DFT results

formula, space group, case, method, remark, result
CaSnO3, R-3, "(10-11) surface, 13.6 Å film", DFT-LDA, -, electron affinity 3.2 eV
rhombohedral Co3GaN, No. 166, "phosphorus atom occupying a nitrogen lattice site (P(N)), 1 in 7", HSE, "doubtful: the cells may be in different spin or electronic states, so their differences needn't come from the stated change", net spin moment of the cell 22.55 μB; largest spin moment on one atom 1.483 μB
rhombohedral BaAu3Si (11-20), No. 160, 13.5 Å film, HSE, doubtful: it includes the strain energy of another functional's geometry, surface energy 0.7 J/m²
tetragonal Ag2TlAlS4, No. 82, "lead atom occupying a silver lattice site (Pb(Ag)) (site 1 of 2), 1 in 8", rSCAN, -, computed widest gap near the Fermi level 0.740 eV; computed gap between filled and empty levels 0.000 eV
hexagonal PdPtAg7, No. 174, -, LAK, -, density of states within about 0.4 eV of the Fermi level 0.291 states/eV per atom
ilmenite-type ZnSiO3, -, "copper atom occupying a silicon lattice site (Cu(Si)), 1 in 8", HSE, "doubtful: the run may have ended in a false, metastable or unconverged electronic or spin state", computed widest gap near the Fermi level 2.954 eV; computed gap between filled and empty levels 0.000 eV
orthorhombic ordered Cd0.75Zn0.25Se0.5Te0.5, No. 25, "neutral cadmium on the zinc site (Cd(Zn)), 32-atom cell, from the pure elements", DFT-LDA, doubtful: it includes the strain energy of another functional's geometry, formation energy -0.2 eV
orthorhombic Ti2TaRuAl4, No. 25, "neutral aluminum vacancy (V(Al)) (site 1 of 4), 32-atom cell, from the pure elements", GGA-PBEsol, -, formation energy 2.7 eV